DFT results

With rev-vdW-DF2, we obtain for the reaction CH2CHCHCHO* + O* → CH2CHCHCO* + OH* on Ru(0001) (remark: this method missed its lab check) an E_a relative to separately adsorbed reactants of 1.42 eV.